6-layer WS2 multilayer stacked AbA BcB CaC AbA CaC AbA from the bottom up, site letters run upward through the stack, cations lowercase and anions uppercase by LDA (remark: not checked against measurements) => valence band maximum relative to the vacuum above -5.316 eV, conduction band minimum relative to the vacuum above -4.430 eV
ligand swap between SiH2Cl2 and Si(CH3)3(N(CH3)2) in the gas phase, forming SiHCl2N(CH3)2 + SiH(CH3)3 by PW6B95-D3(BJ)//ωB97X-D3(BJ) (remark: not checked against measurements) => reaction enthalpy at 298 K -22.3 kJ/mol
Ge(100)-(2×1):SH,H with one SH and one H per dimer and the SH groups aligned along one side of the row, reaction S-H* + InMe3 → S-InMe2* + CH4 (first ligand exchange), 1.28 nm² slab cell by HSE06-D3(BJ)//r2SCAN+rVV10 (remark: r2SCAN+rVV10 missed its lab check on barriers) => activation barrier (from the adsorbed state) 0.67 eV, transition-state energy (relative to the separated reactants) -0.14 eV, reverse barrier (from the adsorbed products) 2.25 eV, overall barrier (largest rise from any state to a later one, desorption included) 0.67 eV
O on Te's site beside O on Te's site in the same plane in free-standing monolayer 2H-MoTe2 by dielectric-dependent range-separated hybrid r2SCAN (remark: a charge is only barely stable) => most stable charge with Fermi level in mid gap 0.00 e, highest stable charge 1 e, lowest stable charge -1 e
zinc-blende GaAs (space group F-43m), As on Ga's site next to Ga on As's site, charge -1, spin 1/2, about C3v symmetry, nucleus: As with 3 Ga at 2.46 Å and 1 As at 2.52 Å, with the most spin, mean of 3 alike by PBEsol on HSE06 geometries (remark: this charge is never the stable one) => quadrupole coupling eQVzz/h of ⁷⁵As 88.7 MHz, net spin on the atom (in its Voronoi cell) 0.116 electrons
β-Si3N4 (space group P63/m), Cd on Si's site, charge -2, no free-carrier scattering, 1e20 defects/cm³, averaged over directions by HSE06 (partly with r2SCAN force constants) + T-matrix and Boltzmann transport (remark: the same calculation in r2SCAN missed its lab check on dopants that give free carriers; the defect's scattering is probably a little low; this method makes the pure crystal's conductivity far too high) => lattice thermal conductivity at 300 K (free paths limited by boundaries to 20 nm) 15.7 W/(m K), lattice thermal conductivity at 300 K (free paths limited by boundaries to 100 nm) 25.9 W/(m K), lattice thermal conductivity at 300 K (free paths limited by boundaries to 1000 nm) 35.8 W/(m K)
the reaction CH3CH2I* → C2H5* + I* on Rh(111) precovered with 9.9 F per nm², 1.01 nm² cell by harmonic transition-state theory on rev-vdW-DF2 (remark: this method missed its lab check on clean surfaces' barriers) => log10 of the forward rate constant in s⁻¹ (200 °C) 9.0, log10 of the forward rate constant in s⁻¹ (300 °C) 9.7, log10 of the forward rate constant in s⁻¹ (400 °C) 10.2, log10 of the backward rate constant in s⁻¹ (300 °C, per site at unit coverages) 5.9
wurtzite beryllium monoxide, beryllium divacancy (Vac_Be–Vac_Be), most stable configuration of each charge state by HSEsol (remark: the spin is unsure; not checked against measurements) => transition level above valence band (-1/-2) 2.41 eV, pressure coefficient of the transition level's height above the valence band (-1/-2) 11 meV/GPa, pressure coefficient of the transition level's depth below the conduction band (-1/-2) 38 meV/GPa
clean m-HfO2(-111), ligand transfer O* + SOF2 → O-SOF* + F*, which hands F to a top Hf atom (originally bonded to 6 O), lateral cell area of 1.31 nm² by ωB97M-V//r2SCAN+rVV10 (remark: not checked against measurements) => adsorption energy before reaction (negative if bound) -1.06 eV, reaction energy (from the separated reactants to the product) -2.76 eV
a Ga dangling bond (backed by three N) with added O near the interface of Si3N4 on the polar faces of Al0.25Ga0.75N, 0.6 Å into the Al0.25Ga0.75N from interface 1, the metal face, (0001), of Al0.25Ga0.75N against Si3N4 by HSE (remark: one site in one model; shallow levels aren't counted; a lower structure may be missing; the passivant also bonds to other atoms) => stable charge across the gap of Al0.25Ga0.75N -1 e
zinc-blende gallium monophosphide (space group F-43m, #216), Te on the P site neighboring interstitial H (Te_P–H_i), charge 0, C3v symmetry, local vibrational mode: the highest of 2, mainly a stretch of Ga-H by HSE06 at r2SCAN's lattice (remark: the cell may be too small) => harmonic wavenumber (64-site cell, one k-point) 1637 cm-1
vitreous GeS2, one H2O molecule by transition-state theory on r2SCAN on r2SCAN+rVV10 geometries (remark: not checked against measurements; a learned potential made the glass; may hold only below about 10^3 Pa; uncertain by an order of magnitude or more; a real film may be far more permeable; in some cells a lower path may be missing, or what the saddle joins is unconfirmed, or the barrier is only a lower bound for its path, or one of the path's saddles is unconfirmed, so the barrier may be too low, or the top is approximate, as no saddle converged) => log10 of the permeability in mol/(m s Pa) (dilute gas, 25 °C, median over 5 cells) -17.9
intermediate in the aqueous oxidation of the Si-Ge bond of SiH(GeH3)(OH)-GeH3 (a cluster model of SiGe) by peracetic acid with HF, 3 further explicit waters, etchant at 1 mol/L, its parts already together, multistep oxidation; at this point: adduct by B3LYP-D4/C-PCM => Si-Ge distance (bond to the leaving group) 2.423 Å
five-coordinate site of α-AlF3(01-12), ligand transfer F* + SiCl4 → Cl* + SiFCl3, which hands Cl to a top Al atom (originally bonded to 5 F; already with 1 Cl in place of as many F), lateral cell area of 1.92 nm² by ωB97M-V//r2SCAN+rVV10 (remark: r2SCAN+rVV10 missed its lab check on barriers; other bonds change too; the barrier may be largely the molecule's release from another site) => activation barrier (from the adsorbed state) 0.47 eV, transition-state energy (relative to the separated reactants) -0.22 eV, reverse barrier (from the adsorbed products) 0.16 eV
amorphous 1:4:1 indium-gallium-zinc oxide, Ga atom (neighbours O at 1.82, 1.86 and 1.95 Å; nearest metal Zn at 2.62 Å; 3.17 Å from the defect) with the most spin in its sphere at an O vacancy holding one H (charge 0; as H on metal; the missing O was bonded to 1 In, 1 Ga and 1 Zn; nearest metals Zn at 2.3 Å, Ga at 2.4 Å, In at 2.6 Å, Ga at 2.9 Å and Zn at 3.1 Å) by r²SCAN (remark: not checked against measurements; a learned potential made the glass; this method's Ga and In couplings were 30 to 70% too small in two measured radicals; the isotropic part lacks core polarization; this form is never the stable one in HSE06) => isotropic ⁶⁹Ga hyperfine coupling 2318 MHz, principal ⁶⁹Ga hyperfine value (smallest in size) 2252 MHz, principal ⁶⁹Ga hyperfine value (middle in size) 2259 MHz, principal ⁶⁹Ga hyperfine value (largest in size) 2443 MHz
4H-SiC:O (P63mc, [O] = 1.3×10²¹ cm⁻³, 2.78% of Si sites), dopants neutral and periodically repeated, site with 4 C nearest neighbours (hexagonal), cell held at the undoped r2SCAN lattice, Wyckoff site symmetry m, SOC off by LAK on r2SCAN geometries (remark: not checked against measurements; another form is close in energy, and other methods may prefer it) => shift of the valence band edge on doping (aligned at the host's cores) 0.063 eV, spectral weight kept by the valence band edge 81 %, share of the valence band edge on O 7.5 %, spin splitting of the valence band edge (minority minus majority) 0.043 eV, shift of the conduction band edge on doping (aligned at the host's cores) 0.160 eV, spectral weight kept by the conduction band edge 87 %
aqueous conversion of [In(CH2N5)2(OH)(H2O)3] (distorted octahedral, singlet, ligand bound by 2 ring N) to [In(CH2N5)(CH3N5)(OH)2(H2O)] (trigonal bipyramidal, singlet, ligand bound by 2 ring N, protonated at ring N), balanced by liquid water; ligand, in any protonation state: 5-aminotetrazolate by r2SCAN-D4/SMD//B3LYP-D4 with no outer waters (remark: not checked against measurements) => standard Gibbs energy change at 25 °C 0.9 kJ/mol
polar orthorhombic (Pca21) HfO2 with La on 12.5% of the cation sites and Mo on 6.25% of the cation sites, stress-free, one quasi-random Hf26La4Mo2O64 cell, single domain, axis 1 the long one and 3 along the polarization as counted from fluorite by r2SCAN+rVV10 => clamped-ion piezoelectric constant e33 0.57 C/m², internal-strain part of the piezoelectric constant e33 -2.35 C/m², clamped-ion elastic constant C33 425 GPa
diffusion of Mg along the Σ11 (113)[1-10] symmetric tilt GB in fcc Cu by GGA-PBEsol (remark: the same calculation in r2SCAN missed its lab check) => energy of the substitutional Mg above the most stable state of Mg there 0.00 eV, energy of the pair of substitutional Mg and a vacancy on Cu sites above the most stable state of Mg there 0.47 eV
amorphous In-Ga-Zn oxide (In:Ga:Zn = 1:2:1), O atom (bonded to 1 In, 1 Ga and 1 Zn; to 1 In, 2 Ga and 1 Zn without the defect; 3.39 Å from the defect) at interstitial H (charge -1; as H on metal; nearest metals Ga at 1.5 Å, Zn at 2.3 Å, Ga at 3.1 Å, Ga at 3.2 Å and Ga at 3.2 Å) by LAK on r2SCAN geometries (remark: such values missed their lab check; a learned potential made the glass; usually not the lowest form at this charge) => quadrupole coupling C_Q of ¹⁷O 4.55 MHz
boron-doped Si3Ge (P-4m2) containing 1.9×10²⁰ cm⁻³ of substitutional B_Si (0.521% of that sublattice), ordered alloy, periodic neutral doping, site next to 4 Si atoms, host r2SCAN lattice (no dopant-induced strain), site symmetry -42m, without spin-orbit coupling by r²SCAN (remark: the same calculation in HSE06 missed its lab check; another form is close in energy, and other methods may prefer it) => optical effective mass (undoped host with as many holes in rigid bands) 0.315 m_e, unscreened plasma energy (undoped host with as many holes in rigid bands) 0.908 eV
a-InGaZnO4 cooled at a rate of 3 × 10¹² K/s, In atom (neighbours O at 2.03, 2.10, 2.10, 2.29 and 2.36 Å; nearest metal Zn at 3.08 Å; 2.25 Å from the defect) at an O vacancy (charge +2; the missing O was bonded to 1 In and 1 Ga; nearest metals In at 2.3 Å, Zn at 2.9 Å, Ga at 3.1 Å, In at 3.2 Å and In at 3.3 Å) by HSE06 on r2SCAN geometries (remark: such values missed their lab check, which had only other elements; a learned potential made the glass; includes a lasting rearrangement of the glass) => quadrupole coupling C_Q of ¹¹⁵In -371 MHz, field-gradient asymmetry η 0.54
GaN:Li,P (8.33 and 8.33 cat%, respectively), layered hexagonal structure with the layers fixed flat, unstressed, disorder represented by a single Ga40Li4P4N48 quasirandom cell by HSE06 on r2SCAN+rVV10 geometries (remark: not checked against measurements) => energy relative to the wurtzite phase 364.8 meV per formula unit
Ga-site vacancy close to the Al2O3/In0.5Ga0.5As(001) interface (As-terminated substrate), 2.4 Å from interface 2 on the In0.5Ga0.5As side, lower As-terminated In0.5Ga0.5As (001) abutting Al2O3, 4×As coordination by HSE (remark: one site in one model; one charge is only metastable; the defect moves or rebonds away from this site; not converged with the cell's size; this method missed its lab check) => transition level above valence band of amorphous Al2O3 (-1/-2) 5.06 eV, transition level below conduction band of amorphous Al2O3 (-1/-2) 0.37 eV, transition level above valence band of In0.5Ga0.5As (-1/-3) 1.11 eV, transition level below conduction band of In0.5Ga0.5As (-1/-3) -0.59 eV, transition level above valence band of amorphous Al2O3 (-1/-3) 4.69 eV, transition level below conduction band of amorphous Al2O3 (-1/-3) 0.74 eV
hydroxylated alpha-Al2O3 (0001) carrying 15.3 × 10¹⁴ bridging OH/cm², band of the bend of OH bonded to two Al (the higher in wavenumber of 2 such; 5 modes per cell) at the reacting site before the step O-H* + Ru(EtCp)2 → O-Ru(EtCp)* + EtCpH, lateral cell size 1.4 nm² by GGA-PBEsol (remark: such values missed their lab check in r2SCAN+rVV10) => harmonic wavenumber (intensity-weighted mean) 910 cm-1
freestanding (111)-oriented Hf0.5Zr0.5O2 thin film 8 cation layers thick, cut from the ferroelectric orthorhombic Pca2_1 phase, polarized along c, alternating planes of hafnium and zirconium, 4 oxygen per 45 Å² of each face exchanged for 2 fluorine apiece by r2SCAN+rVV10 (remark: not checked against measurements) => change from the bulk in the spacing between cation layers 7 and 8 (counted from the polarization's positive face) 14.4 %
interstitial F in amorphous In-Ga-Zn oxide (In:Ga:Zn = 3:1:1), charge -1, as a fluoride ion, with F bonded to In at 2.20 Å, In at 2.25 Å, Zn at 2.26 Å by r²SCAN (remark: a learned potential made the glass) => highest harmonic wavenumber of the defect's atoms, with the host held 350 cm-1, Bader charge of that F -0.81 e
single Si adatom on clean NiAl(110) by transition-state theory on r2SCAN+rVV10 (remark: this method missed its lab check on barriers) => rate per path of hopping in the easiest direction (25 °C) 4000 s⁻¹, rate per path of hopping in the easiest direction (100 °C) 290000 s⁻¹, rate per path of hopping in the easiest direction (250 °C) 3.8e+07 s⁻¹, rate per path of hopping in the easiest direction (400 °C) 5.8e+08 s⁻¹
V_O near the HfO2/GaN(0001) interface, a-HfO2/GaN(000-1) N-face, interface 2, 1.5 Å into the a-HfO2, site bonded to 3 Hf by HSE (remark: one site in one model; this method missed its lab check) => isotropic Hf-177 hyperfine coupling of the atom with the most spin (charge state -1) 75.8 MHz
clean GaN(10-10), gain peak (mostly the antisymmetric C-H stretch of CH3 bonded to Si) in the infrared difference spectrum (after less before, reacting groups only, field normal to the surface, 20 cm-1 line width) of the step SiMe3(NMe2) → SiMe3* + NMe2*, lateral cell size 1.0 nm² by r2SCAN+rVV10 (remark: not checked against measurements; the product may have lower forms) => infrared intensity gained (per cell, as that of one line of the same height) 1.7 km/mol
amorphous 2:1:3 indium-gallium-zinc oxide, In atom (bonded to 6 O at 2.10 to 2.30 Å), pristine structure from quench run 3 by r2SCAN with semicore states (remark: such values missed their lab check, which had only other elements; a learned potential made the glass) => quadrupole coupling C_Q of ¹¹⁵In -157 MHz
amorphous ZnSnO3, reaction Sn-O + H2 → Sn-H + H-O of one molecule with one Sn-O bond, at one 2.18 Å bond picked as typical, with the attacked Sn bonded to 6 O, and the leaving O to 1 Zn and 2 Sn at angles of 96° and 118° to the bond by PBE0-D3(BJ) on r2SCAN+rVV10 geometries (remark: a learned potential made the glass) => theoretical gap of the cell at Γ (before the molecule comes) 3.16 eV